{"compound": "YAM (yttrium aluminium monoclinic)", "system": "Al vacancy, 4e site (0.22, 0.18, 0.63)", "method": "r2SCAN with HSE06 band edges", "remark": "further charges may be stable", "(3+/2+) charge transition level above the VBM [eV]": 1.15, "(3+/2+) charge transition level below the CBM [eV]": 4.88, "(2+/+) charge transition level above the VBM [eV]": 1.36, "(2+/+) charge transition level below the CBM [eV]": 4.68, "(+/0) charge transition level above the VBM [eV]": 1.97, "(+/0) charge transition level below the CBM [eV]": 4.06}
{"compound": "TlLaGeSe4", "space_group": "Pbca, no. 61", "system": "Pb replacing Tl, in the growth limit that most favours this defect", "method": "r2SCAN+rVV10 with HSE06 band edges", "remark": "further charges may be stable", "ΔEf(q = +1) with the Fermi energy at the VBM [eV]": -0.44, "ΔEf(q = -1) with the Fermi energy at the VBM [eV]": 2.61}
{"compound": "β-Mn3Al9Si(0001) slab", "system": "Si-terminated, with 3 Al beneath and, on the other side, terminated by 3 Al, with Mn3Al3 beneath", "method": "r²SCAN", "γ_avg [J/m^2]": 1.50, "isotropic part of the mean tensile surface stress [N/m]": 0.8}
{"compound": "Ga0.892In0.108P", "space_group": "F-43m, no. 216", "system": "substitutionally disordered alloy", "method": "r2SCAN+rVV10", "mixing energy [meV atom⁻¹]": 9.2, "interaction parameter of mixing Ω_mix [eV per shared site]": 0.191, "ρ_calc [g/cm^3]": 4.25, "volume in excess of the Vegard's law prediction [%]": -0.1}
{"compound": "SrV6O11(10-10) slab", "space_group": "P63/mmc, no. 194", "system": "terminated by Sr (out of SrVO4), with O beneath and, on the other side, terminated by VO4 (out of SrVO4), with 4 V beneath", "method": "r²SCAN", "γ_avg [J/m^2]": 1.59, "isotropic part of the mean tensile surface stress [N/m]": 1.3}
{"compound": "gallium monoarsenide", "system": "vacancy–H complex (V_As–H_i)", "method": "HSE06", "remark": "v_As–H_i can rearrange into a lower defect; shallow levels aren't counted", "highest stable charge state q_max [e]": 2}
{"compound": "ScCo3Si2(0001) slab", "space_group": "P6/mmm, no. 191", "system": "terminated by 3 Co, with ScSi2 beneath and, on the other side, ScSi2-terminated, with 3 Co beneath", "method": "r²SCAN", "γ_avg [J/m^2]": 2.86, "isotropic part of the mean tensile surface stress [N/m]": 2.4}
{"compound": "AgAl0.75Ga0.25Se2", "space_group": "I-42d", "system": "random alloy", "method": "r²SCAN", "E_f [eV atom⁻¹]": -0.7}
{"compound": "ferroelectric orthorhombic hafnium(IV) oxide", "system": "B replacing Hf", "method": "r2SCAN with HSE06 band edges", "ZPL (e⁻ capture at q = 0) [eV]": 4.90, "relaxation energy E_rel (electron capture, initial charge 0) [eV]": 1.21, "average phonon energy for electron capture in charge state 0 [meV]": 57, "lower bound on the Huang–Rhys factor S for electron capture in charge state 0": 21.5, "classical electron capture barrier for charge state 0 [eV]": 2.81, "peak photon energy emitted if electron capture by the 0 charge state is radiative [eV]": 3.69}
{"compound": "CoMnCr2O6(10-14) slab", "space_group": "R3, no. 146", "system": "O-terminated, with O, O and 2 Cr beneath and, on the other side, O-terminated, with 2 O beneath", "method": "r2SCAN+U", "γ_avg [J/m^2]": 1.62, "isotropic part of the mean tensile surface stress [N/m]": 2.1}
{"compound": "ordered Ge0.125Si0.875(100) slab", "space_group": "P-43m, no. 215", "system": "terminated by 2 Si, with 2 Si and 2 Si beneath, from the bulk band edges", "method": "HSE06", "E_vac − E_CBM [eV]": 4.1}
{"compound": "AgCu2TaSe4(001) slab", "space_group": "P-42m, no. 111", "system": "terminated by half a plane of Ag, with 2 Se beneath, from the bulk band edges", "method": "r2SCAN+rVV10", "IP [eV]": 4.4}
{"compound": "Ti5Ge0.75Si2.25", "space_group": "P63/mcm, no. 193", "system": "substitutionally disordered alloy", "method": "r²SCAN", "average titanium–germanium nearest-neighbour (NN) separation [angstrom]": 2.67, "average titanium–silicon nearest-neighbour (NN) separation [angstrom]": 2.65, "average first-neighbour Ge–Ge interatomic distance [angstrom]": 3.08, "average germanium–silicon nearest-neighbour (NN) separation [angstrom]": 3.05, "average first-neighbour Si–Si interatomic distance [angstrom]": 3.03}
{"compound": "ordered Mg0.5Zn0.5O(010) slab", "space_group": "Pmc21, no. 26", "system": "ZnO-terminated, with MgO beneath", "method": "r²SCAN", "height of occupied surface states above the valence-band maximum (VBM) [eV]": 0.15, "half the trace of the surface stress tensor (tensile positive) [N/m]": -1.5}
{"compound": "zinc monoxide", "system": "N–H complex (N_O–H_i)", "method": "HSE06", "remark": "shallow levels aren't counted", "q_min (most negative stable charge) [e]": 0}
{"compound": "Zr0.25Ti0.75O2", "space_group": "Pbca, no. 61", "system": "substitutionally disordered alloy", "method": "HSE06", "calculated fundamental gap including spin–orbit effects [eV]": 4.13, "calculated band gap bowing parameter [eV]": 0.68}
{"compound": "CdBeS2", "space_group": "I-42d", "system": "interstitial Be", "method": "r2SCAN with HSE06 band edges", "remark": "further charges may be stable", "zero-phonon energy for hole capture at a centre of charge 0 [eV]": 2.68, "Franck–Condon shift for hole capture at charge 0 [eV]": 0.93, "PL peak position for radiative hole capture by the 0 charge state [eV]": 1.75, "PL FWHM (300 K, hole capture, initial charge 0) [eV]": 0.55}
{"compound": "Al4TiO8(71-1) slab", "space_group": "C2/m, no. 12", "system": "terminated by AlO2 (out of Al4TiO8), with Al3TiO6 (out of Al4TiO8) and Al4TiO8 beneath", "method": "r²SCAN", "Δz of surface O (positive away from the slab center) [angstrom]": -0.13, "Δz of surface Al (positive away from the slab center) [angstrom]": -0.52}
{"compound": "Mg6HfS8(210) slab", "space_group": "Fm-3m, no. 225", "system": "terminated by Mg2S2 (out of Mg2HfS4), with Mg4S4 beneath, from the bulk band edges", "method": "r²SCAN", "E_vac − E_CBM [eV]": 3.2}
{"compound": "wurtzite magnesium telluride", "space_group": "P63mc, no. 186", "system": "O replacing Te, in the growth limit that most favours this defect", "method": "r2SCAN+rVV10 with HSE06 band edges", "ΔEf(q = +1) with the Fermi energy at the VBM [eV]": 1.98, "ΔEf(q = 0) with the Fermi energy at the VBM [eV]": 2.12, "ΔEf(q = -1) with the Fermi energy at the VBM [eV]": 5.11, "ΔEf(q = -2) with the Fermi energy at the VBM [eV]": 8.69}
{"compound": "scheelite strontium tungsten oxide", "system": "native O interstitial", "method": "r2SCAN with HSE06 band edges", "(−/2−) charge transition level above the VBM [eV]": 3.36, "(−/2−) charge transition level below the CBM [eV]": 2.69}
{"compound": "NbSbO5", "space_group": "C2/c, no. 15", "system": "substitutionally disordered alloy", "method": "r²SCAN", "average niobium–oxygen nearest-neighbour (NN) separation [angstrom]": 2.01, "average antimony–oxygen nearest-neighbour (NN) separation [angstrom]": 1.99}
{"compound": "NaYbP2S6(100) slab", "space_group": "P-1, no. 2", "system": "Na-terminated, with S beneath", "method": "r2SCAN+rVV10", "Δz of surface Na (positive away from the slab center) [angstrom]": -0.26}
{"compound": "ordered Hf0.5Zr0.5O2", "space_group": "Pc, no. 7", "system": "Si–vacancy complex (Si_Hf–V_O), ordered alloy structure", "method": "HSE06", "remark": "shallow levels aren't counted", "highest stable charge state q_max [e]": 2, "q_min (most negative stable charge) [e]": -2}